Simulation summary

LDA predicts that In3Ba2SrAsSb2 (Amm2) (on the lattice of Na3Ba2SrAsSb2) has an average DOS within approximately ±0.2 eV of the Fermi level of 0.444 states/eV per atom.